| Formula | Case | Theory | Remark | XPS chemical shift of Ru 3d5/2 from the substrate component [eV] | Initial-state part of BE(Ru 3d5/2) − BE(substrate Ru 3d5/2) [eV] | Final-state component of the Ru 3d5/2 CLS (referenced to the substrate line) [eV] |
|---|---|---|---|---|---|---|
| bare RuAl (110) substrate | surface Ru atom (bonded to 6 Al and 4 Ru, and to Cl of the adsorbate; level with the adsorbate-free surface's top heavy atom; one of 4 alike) beside reacted SiMeCl3 (split into CH3Si (on Al and Ru) and 3 × Cl (on Al and Ru)), surface coverage 1.00 nm⁻² | r2SCAN ΔSCF on r2SCAN+rVV10 geometries | its lab check passed, but had no case like this; other products may be lower | -0.09 | 0.01 | -0.10 |